First-principles data

In the lab, MnBr2 (P-3m1) shows a density of 4.39 g/cm³ (hexagonal) and a cohesive energy of 3.09 eV per atom (heats of formation). At the r²SCAN+rVV10 level, MnBr2 (P-3m1) shows a volumetric mass density of 4.49 g/cm^3 and an E_coh per atom of 3.36 eV per atom.
At the DD-RSH-CAM level, alpha-LiAlH4 (P21/c) shows a calculated smallest vertical gap relative to the band gap Eg, both from DD-RSH-CAM of 0.28 eV.